First-principles data

According to HSE, 2H-Si (biaxial ε∥ = +2%, (11-20) plane) has a strain normal to the (11-20) plane of -0.831 %.

At the r²SCAN level, ZnGa4P4S [R3m] (biaxial ε∥ = +1%, (11-20) plane) shows a strain normal to the (11-20) plane of -0.513 %.